First-principles data

amorphous HfO2 with 6.7 OH per nm², reaction HfCl4 → HfCl3* + Cl* at a full inhibitor layer of benzoic acid (bound by PhCOOH + OH* → C7H5O2* + H2O; 5.0 per nm²), 1.19 nm² cell, gas at 10 Pa by transition-state theory on HSE06-D3(BJ)//r2SCAN+rVV10 (remark: not checked against measurements; a higher saddle may lie on the way; one patch of a glass that a learned potential made; with estimated vibrations) -> Arrhenius parameter Ea for the rate constant from the adsorbed state at 250 °C 2.60 eV, log10 of the first-order rate constant for reaction of the adsorbed species, in s⁻¹, at 250 °C -14.0, log10 of the back-reaction rate constant in s⁻¹ at 250 °C 10.0, log10 of the forward rate per site in s⁻¹ at 250 °C, ignoring the reverse reaction -22.3